Simulation summary

* ordered YZn0.5Hg0.5 (Fm-3m): PET-OMat-S (machine-learned potential) energy of mixing ΔE_mix (reference states: YZn and YHg, both in space group Pm-3m) 18.37 meV/atom